First-principles data

the potassium zinc arsenide K2Zn5As4 [Cmcm] was studied in r2SCAN+rVV10, where its shear modulus μ equals 30 GPa and its E-modulus equals 75 GPa. Co7Si16Sb [Fm-3m] was studied in DFT-r2SCAN, where its theoretical band gap E_g equals 0.00 eV. the barium nickel silicide BaNi3Si2 [P63/mmc] was studied in DFT-r2SCAN, where its crystal elongation from the Wulff construction equals 1, its equilibrium crystal shape (ECS) flatness equals 1.13, its percentage of total facet area from the dominant form in the equilibrium morphology equals 24 %, its Wulff-averaged surface energy equals 1.154 J m⁻², its ΔE_f (5 nm particle) equals -0.342 eV atom⁻¹ and its Wulff shape sphericity Ψ equals 0.96. BaSrZrNbO6 [F-43m] was studied in DFT-r2SCAN, where its magnetic moment equals 0.00 μB/atom. cesium tungstate (Cs2WO4) [Pnma] was studied in DFT-r2SCAN, where its formation energy per atom equals -2.38 eV atom⁻¹. The (100) face of copper tin antimonide CuSn2Sb3 [Cc] was studied in r2SCAN+rVV10, where its surface energy γ equals 0.61 J m⁻². intermetallic Ca3Au2Bi2 [Cmmm] was studied in r2SCAN+rVV10, where its bulk modulus equals 52 GPa. Within DFT-HSE06, Ba5Sb2O2 [Ima2] is found to have a theoretical band gap E_g of 1.63 eV. the lithium manganese oxide LiMn3O6 [I41/amd] was studied in DFT-r2SCAN, where its maximum on-site magnetic moment equals 3.14 μB, its magnetisation μ_0M equals 0.00 T and its FM stabilisation energy against the most favourable competing order equals -61 meV per magnetic atom. Within band alignment (HSE06, as a correction to r2SCAN), the (110) face of weberite calcium pyroantimonate is found to have a barrier height for electron injection from GaN (HSE06) of -0.94 eV, a HSE06 valence band offset (hole barrier) from GaN of 1.60 eV and a limiting band-offset barrier for carriers from GaN at the most stable face (HSE06) of -0.94 eV. Within DFT-r2SCAN, the (100) face of intermetallic OsAl [Pm-3m] is found to have a WF of 4.10 eV. Within DFT-r2SCAN, Ti5Te4 [I4/m] is found to have a formation energy per atom of -0.79 eV atom⁻¹.